According to DD-PBE0 on HSE06 geometries, Li on Ga's site next to N on O's site in β-Ga2O3 (C2/m) (charge +1, spin 1, on the Ga site with 4 O at a mean 1.84 Å and the O site with 3 Ga at a mean 1.91 Å, about C1 symmetry, nucleus: O with 1 N at 1.27 Å, 1 Li at 1.92 Å and 1 Ga at 1.99 Å, 1.27 Å from the atom with the most spin) has an isotropic ¹⁷O HFCC of -24.0 MHz, a ¹⁷O anisotropic HFCC A_aniso (A∥ = A_iso + 2A_aniso) of 18.3 MHz, a ¹⁷O quadrupole coupling constant of -9.16 MHz and an atomic spin population (Voronoi partitioning) of 0.396 electrons.

At the PBEsol on HSE06 geometries level, the (H_i + Zn_Al) complex in corundum (Al2O3) (charge +2, spin 1, about C1 symmetry, nucleus: O with 3 Al at 1.91 to 2.00 Å, with the most spin) shows an isotropic ¹⁷O HFCC of -13.8 MHz, a ¹⁷O anisotropic HFCC A_aniso (A∥ = A_iso + 2A_aniso) of -42.6 MHz, a ¹⁷O quadrupole coupling constant of -7.73 MHz and an atomic spin population (Voronoi partitioning) of 0.602 electrons.

At the r²SCAN on HSE06 geometries level, the (Ta_Hf + Mg_Hf) complex in ferroelectric orthorhombic HfO2 (charge 0, spin 1/2, about C1 symmetry, nucleus: O with 2 Hf at 1.99 to 2.08 Å and 1 Mg at 2.14 Å, 2.66 Å from the atom with the most spin) (remark: this charge is never the stable one; the electron may be partly the host's own; in a test radical the isotropic part was over 25% off the all-electron value) shows an isotropic ¹⁷O HFCC of -10.1 MHz and a ¹⁷O anisotropic HFCC A_aniso (A∥ = A_iso + 2A_aniso) of -10.2 MHz.

According to PBEsol on HSE06 geometries, Rh on Hf's site in HfZrO4 (Pc) (polar orthorhombic phase, Hf and Zr in alternate (001) planes, charge 0, spin 1/2, about C1 symmetry, nucleus: O with 1 Rh at 1.98 Å, 1 Zr at 2.21 Å and 1 Hf at 2.22 Å, 1.98 Å from the atom with the most spin) has an isotropic ¹⁷O HFCC of -5.77 MHz, a ¹⁷O anisotropic HFCC A_aniso (A∥ = A_iso + 2A_aniso) of -20.4 MHz, a ¹⁷O quadrupole coupling constant of -5.07 MHz and an atomic spin population (Voronoi partitioning) of 0.132 electrons.

According to DD-PBE0 on HSE06 geometries, the (P_Si + Al_Si) complex in HfSiO4 (I41/amd) (charge -1, spin 1/2, about C1 symmetry, nucleus: O with 1 P at 1.60 Å and 2 Hf at 2.20 to 2.33 Å, 1.6 Å from the atom with the most spin) (remark: this charge is never the stable one) has an isotropic ¹⁷O HFCC of -22.2 MHz, a ¹⁷O anisotropic HFCC A_aniso (A∥ = A_iso + 2A_aniso) of -4.64 MHz, a ¹⁷O quadrupole coupling constant of -6.00 MHz and an atomic spin population (Voronoi partitioning) of 0.029 electrons.

According to PBEsol on HSE06 geometries, Tc on In's site in bixbyite In2O3 (Ia-3) (charge +1, spin 3/2, on the In site with 6 O at a mean 2.18 Å, about S6 symmetry, nucleus: O with 4 In at 2.15 to 2.20 Å, 4.51 Å from the atom with the most spin, mean of 6 alike) has an isotropic ¹⁷O HFCC of -0.62 MHz, a ¹⁷O anisotropic HFCC A_aniso (A∥ = A_iso + 2A_aniso) of -0.15 MHz, a ¹⁷O quadrupole coupling constant of 1.08 MHz and an atomic spin population (Voronoi partitioning) of 0.003 electrons.

According to DD-PBE0 on HSE06 geometries, Mo on Ti's site in rutile TiO2 (P42/mnm) (charge -1, spin 3/2, about D2h symmetry, nucleus: O with 2 Ti at 1.91 Å and 1 Mo at 2.05 Å, 2.05 Å from the atom with the most spin, mean of 2 alike) has an isotropic ¹⁷O HFCC of 3.54 MHz, a ¹⁷O anisotropic HFCC A_aniso (A∥ = A_iso + 2A_aniso) of -0.80 MHz, a ¹⁷O quadrupole coupling constant of -1.58 MHz and an atomic spin population (Voronoi partitioning) of 0.048 electrons.

At the PBEsol on HSE06 geometries level, Cr on Si's site in Si2N2O (Cmc21) (charge +1, spin 1/2, about C1 symmetry, nucleus: O with 1 Si at 1.65 Å and 1 Cr at 1.70 Å, 1.7 Å from the atom with the most spin) shows an isotropic ¹⁷O HFCC of 2.27 MHz, a ¹⁷O anisotropic HFCC A_aniso (A∥ = A_iso + 2A_aniso) of -5.57 MHz, a ¹⁷O quadrupole coupling constant of -3.61 MHz and an atomic spin population (Voronoi partitioning) of 0.021 electrons.

According to DD-PBE0 on HSE06 geometries, the (V_Y + Ge_Y) complex in cubic Y2O3 (charge -1, spin 1/2, on the Y site with 6 O at a mean 2.28 Å and the Y site with 6 O at a mean 2.28 Å, about C1 symmetry, nucleus: O with 4 Y at 2.20 to 2.33 Å, 2.89 Å from the atom with the most spin) (remark: this charge is never the stable one) has an isotropic ¹⁷O HFCC of -6.77 MHz, a ¹⁷O anisotropic HFCC A_aniso (A∥ = A_iso + 2A_aniso) of -4.59 MHz, a ¹⁷O quadrupole coupling constant of 0.71 MHz and an atomic spin population (Voronoi partitioning) of 0.024 electrons.

At the DD-PBE0 on HSE06 geometries level, the (O_i + Ti_Zr) complex in monoclinic ZrO2 (P21/c) (charge +1, spin 1/2, about C1 symmetry, nucleus: O with 1 O at 1.35 Å, 1 Ti at 2.11 Å and 2 Zr at 2.37 to 2.42 Å, 1.35 Å from the atom with the most spin) shows an isotropic ¹⁷O HFCC of -23.5 MHz, a ¹⁷O anisotropic HFCC A_aniso (A∥ = A_iso + 2A_aniso) of -45.6 MHz, a ¹⁷O quadrupole coupling constant of -14.7 MHz and an atomic spin population (Voronoi partitioning) of 0.240 electrons.

At the HSE06 level, the Mn_La defect in hexagonal La2O3 (charge +1, spin 3/2, about Cs symmetry, nucleus: O with 1 Mn at 1.79 Å and 3 La at 2.55 to 2.70 Å, 1.79 Å from the atom with the most spin, mean of 2 alike) (remark: this charge is never the stable one) shows an isotropic ¹⁷O HFCC of -4.73 MHz, a ¹⁷O anisotropic HFCC A_aniso (A∥ = A_iso + 2A_aniso) of 7.44 MHz, a ¹⁷O quadrupole coupling constant of -4.84 MHz, a quadrupolar asymmetry parameter η_Q of 0.25, an atomic spin population (Voronoi partitioning) of 0.044 electrons and an atomic s spin population ρ_s (PAW sphere) of 0.002 electrons.

According to PBEsol on HSE06 geometries, the (O_N + Hf_Al) complex in wurtzite AlN (charge +1, spin 1/2, about C1 symmetry, nucleus: O with 3 Al at 1.86 to 2.02 Å and 1 Hf at 2.13 Å, part of the defect, 2.13 Å from the atom with the most spin) has an isotropic ¹⁷O HFCC of -75.5 MHz, a ¹⁷O anisotropic HFCC A_aniso (A∥ = A_iso + 2A_aniso) of -9.43 MHz, a ¹⁷O quadrupole coupling constant of -1.35 MHz and an atomic spin population (Voronoi partitioning) of 0.091 electrons.